First-principles data

## β-silicon nitride, Ta replacing Si, net spin 1 μB at charge 0 and 0 μB at charge -1
DD-r²SCAN + one-dimensional multiphonon theory with HSE06 coupling results
remark: the spin is unsure; a lower electronic state was found; depends on where the coupling is taken; such values missed their lab check badly, and real capture can be far faster
direct multiphonon capture cross-section at 300 K (electron capture at charge 0): 2.1e-16 cm²

## 4H-silicon carbide, Si self-interstitial, net spin 1 μB at charge +3 and 0 μB at charge +2
DD-r²SCAN + one-dimensional multiphonon theory with HSE06 coupling results
remark: one charge is never the lowest (negative U); other routes probably dominate; the repulsion is overstated; such values missed their lab check badly, and real capture can be far faster
direct multiphonon capture cross-section at 300 K (hole capture at charge +2): 1.9e-24 cm²

## monoclinic HfO2 [P21/c], F on O's site next to a vacancy of O, on the O site with 3 Hf neighbours at a mean 2.08 Å and the O site with 3 Hf neighbours at a mean 2.08 Å, net spin 1 μB at charge +2 and 0 μB at charge +1, in a metastable form at charge +1
r²SCAN + one-dimensional multiphonon theory with HSE06 coupling results
remark: the pair isn't bound at some charges; other routes probably dominate; such values missed their lab check badly, and real capture can be far faster
direct multiphonon capture cross-section at 300 K (electron capture at charge +2): 7.2e-16 cm²

## IGZO [P2/m], F at an interstitial site, with its cations ordered, net spin 3 μB at charge +2 and 2 μB at charge +1, in a metastable form at charge +1
DD-r²SCAN + one-dimensional multiphonon theory with HSE06 coupling results
remark: the same atoms are lower as another defect; from an extrapolated curve; such values missed their lab check badly, and real capture can be far faster
direct multiphonon capture cross-section at 300 K (hole capture at charge +1): 6.8e-19 cm²

## wurtzite aluminum nitride [P63mc], Zn replacing Al, net spin 2 μB at charge +1 and 1 μB at charge 0
HISS + one-dimensional multiphonon theory with HSE06 coupling results
remark: such values missed their lab check badly, and real capture can be far faster
direct multiphonon capture cross-section at 300 K (hole capture at charge 0): 3.2e-16 cm²

## diamond-cubic germanium [Fd-3m], Mn at a substitutional site, net spin 4 μB at charge -1 and 5 μB at charge -2
HISS + one-dimensional multiphonon theory with HSE06 coupling results
remark: from an extrapolated curve; other routes probably dominate; such values missed their lab check badly, and real capture can be far faster
direct multiphonon capture cross-section at 300 K (hole capture at charge -2): 1.1e-21 cm²

## alpha-quartz SiO2 [P3221], Os on Si's site, net spin 3 μB at charge -1 and 2 μB at charge -2, in a metastable form at charge -2
HISS + one-dimensional multiphonon theory with HSE06 coupling results
remark: the repulsion is overstated; depends on where the coupling is taken; such values missed their lab check badly, and real capture can be far faster
direct multiphonon capture cross-section at 300 K (electron capture at charge -1): 1.7e-20 cm²

## sapphire (alumina), Se replacing O, net spin 1 μB at charge +1 and 0 μB at charge 0
DD-r²SCAN + one-dimensional multiphonon theory with HSE06 coupling results
remark: one charge is never the lowest (negative U); depends on where the coupling is taken; such values missed their lab check badly, and real capture can be far faster
direct multiphonon capture cross-section at 300 K (hole capture at charge 0): 5.1e-22 cm²